First-principles data

- Al4Nb3O14 (space group P-1), (010) surface: r2SCAN meta-GGA (remark: on (010), with the saddle 0.02 eV below the gas) barrier to splitting gaseous CH4 in the try's functional 0.00 eV